Simulation summary

compound & symmetry & system & functional & remark & result \\
\hline
In2Ga3AlN6 & Cm & -1.5% biaxial strain in the (100) plane & PBEsol & - & strain energy 6.570 meV atom⁻¹; average in-plane stress (tensile positive) -5.566 GPa \\
orthorhombic WMoAsP & #25 & +4.5% [010] uniaxial strain, lateral dimensions fixed & PET-OMat-S (machine-learned potential) & - & strain energy 36.88 meV atom⁻¹; stress along the uniaxial loading direction (positive for tension) 15.61 GPa \\
rhombohedral SnGeSeTe & #160 & +3% [0001] uniaxial strain, lateral dimensions fixed & MACE-MPA-0 (machine-learned potential) & - & strain energy 2.148 meV atom⁻¹; stress along the uniaxial loading direction (positive for tension) 0.802 GPa \\
trigonal ordered CuS0.5Se0.5 & #156 & +1.5% biaxial strain parallel to (0001), zero out-of-plane strain & PET-OMat-S (machine-learned potential) & - & strain energy 4.963 meV atom⁻¹; average in-plane stress (tensile positive) 2.764 GPa \\
nevskite (BiSe) & - & +0.5% (0001) biaxial strain & PBE+D3(BJ) & - & strain energy 0.335 meV atom⁻¹; average in-plane stress (tensile positive) 0.379 GPa \\
rhombohedral SrAg4AsSb & #160 & under uniaxial strain of -0.8% in the [0001] direction & PET-OMAD-S (machine-learned potential) & - & strain energy 0.304 meV atom⁻¹; stress along the uniaxial loading direction (positive for tension) -0.560 GPa \\
zinc-blende CoN & - & under uniaxial strain of -2.4% in the [111] direction & PET-OMAD-S (machine-learned potential) & - & strain energy 1.927 meV atom⁻¹; stress along the uniaxial loading direction (positive for tension) -2.901 GPa \\
orthorhombic Ta3S2 & #39 & -1.5% (100) biaxial strain & CHGNet 0.3.0 (machine-learned potential) & - & strain energy 2.319 meV atom⁻¹; average in-plane stress (tensile positive) -1.361 GPa \\
tetragonal In4PAsSb2 & #82 & +1.5% biaxial strain parallel to (001), zero out-of-plane strain & PET-OMat-S (machine-learned potential) & - & strain energy 4.212 meV atom⁻¹; average in-plane stress (tensile positive) 1.370 GPa \\
orthorhombic ZnCdSeTe & #25 & under uniaxial strain of -1% in the [010] direction & PET-OMat-S (machine-learned potential) & - & strain energy 0.467 meV atom⁻¹; stress along the uniaxial loading direction (positive for tension) -0.515 GPa \\
rhombohedral KPd2O3 & #166 & +0.5% (0001) biaxial strain & PBE & - & strain energy 0.376 meV atom⁻¹; average in-plane stress (tensile positive) 0.782 GPa \\
SnSb2Te4 & - & sheet, +1.5% uniaxial strain in its plane, at right angles to a shortest lattice vector & PET-MAD-S 1.6 (machine-learned potential) & - & strain energy 0.889 meV atom⁻¹; σ_2D (uniaxial, tensile positive) 0.796 N/m \\
monoclinic FeCd13 & #12 & under uniaxial strain of +1.5% in the [010] direction & PBEsol & doubtful & strain energy 0.376 meV atom⁻¹ \\
tetragonal CaMgF4 & #123 & +2% biaxial strain parallel to (100), zero out-of-plane strain & PET-OMat-S (machine-learned potential) & - & strain energy 6.036 meV atom⁻¹; average in-plane stress (tensile positive) 3.761 GPa \\
MoS2 & - & nanosheet, -2% uniaxial strain along the shortest lattice vector & REBO (force field) & - & strain energy 5.132 meV atom⁻¹; σ_2D (uniaxial, tensile positive) -2.885 N/m \\
hexagonal SrAuAs & #194 & +3% biaxial strain parallel to (10-10), zero out-of-plane strain & PBE & - & strain energy 16.23 meV atom⁻¹; average in-plane stress (tensile positive) 3.232 GPa \\
monoclinic Mg2GeO2Se2 & #8 & under uniaxial strain of -4.5% in the [010] direction & PBEsol & - & strain energy 10.84 meV atom⁻¹; stress along the uniaxial loading direction (positive for tension) -3.595 GPa \\
ilmenite-type ZnSnO3 & #148 & +1% (0001) biaxial strain & PET-OMat-S (machine-learned potential) & - & strain energy 2.243 meV atom⁻¹; average in-plane stress (tensile positive) 3.104 GPa \\
Ta2NbN3 & R32 & -0.8% biaxial strain in the (10-10) plane & r2SCAN & - & strain energy 3.535 meV atom⁻¹; average in-plane stress (tensile positive) -6.686 GPa \\
orthorhombic BaSnO3 & #74 & under uniaxial strain of +1.6% in the [001] direction & PBE+rVV10L & - & strain energy 2.207 meV atom⁻¹; stress along the uniaxial loading direction (positive for tension) 3.264 GPa \\
CuAu-ordered Ga0.5Al0.5N & - & under uniaxial strain of -1% in the [001] direction & r2SCAN & - & strain energy 0.585 meV atom⁻¹; stress along the uniaxial loading direction (positive for tension) -1.718 GPa \\
Li2InPb & Fm-3m & +1% biaxial strain in the (001) plane & PET-MAD-S 1.6 (machine-learned potential) & - & strain energy 0.434 meV atom⁻¹; average in-plane stress (tensile positive) 0.346 GPa \\
rhombohedral ordered ZnS0.6Te0.4 & #160 & under uniaxial strain of -3% in the [11-20] direction & LDA & - & strain energy 5.613 meV atom⁻¹; stress along the uniaxial loading direction (positive for tension) -2.728 GPa \\
rhombohedral ScGa2AlO6 & #146 & [0001]–[11-20] shear strain: +3% & PBE & - & strain energy 2.371 meV atom⁻¹; shear stress σ_s 2.420 GPa \\
Rh5B4 & P63/mmc & +1.2% biaxial strain in the (10-10) plane & PET-MAD-S 1.6 (machine-learned potential) & - & strain energy 2.753 meV atom⁻¹; average in-plane stress (tensile positive) 3.485 GPa \\
monoclinic ordered Hf0.5Zr0.5O2 & #7 & +2.25% biaxial strain parallel to (010), zero out-of-plane strain & MACE-MPA-0 (machine-learned potential) & - & strain energy 18.20 meV atom⁻¹; average in-plane stress (tensile positive) 10.83 GPa \\
cubic Li6MgF8 & #225 & +2% biaxial strain parallel to (110), zero out-of-plane strain & PET-MAD-S 1.6 (machine-learned potential) & - & strain energy 3.232 meV atom⁻¹; average in-plane stress (tensile positive) 2.763 GPa \\
γ-CuBr & F-43m & +1% biaxial strain in the (001) plane & PBEsol & - & strain energy 0.444 meV atom⁻¹; average in-plane stress (tensile positive) 0.348 GPa \\
trigonal TiO2 & #154 & +0.8% (0001) biaxial strain & PBE+D2 & - & strain energy 0.433 meV atom⁻¹; average in-plane stress (tensile positive) 0.522 GPa \\
tetragonal ordered Si0.25Ge0.75 & #115 & +3.6% (001) biaxial strain & r2SCAN & - & strain energy 25.27 meV atom⁻¹; average in-plane stress (tensile positive) 4.830 GPa \\
Janus SnSSe & - & -0.8% (0001) biaxial strain & PBE+D3(BJ) & - & strain energy 1.299 meV atom⁻¹; average in-plane stress (tensile positive) -1.069 GPa \\
orthorhombic Ag2S & #63 & +2.4% (100) biaxial strain & MACE-MPA-0 (machine-learned potential) & doubtful: it relaxed to a cell whose proportions differ from the given one's by over 8% & strain energy 1.550 meV atom⁻¹; average in-plane stress (tensile positive) 0.466 GPa \\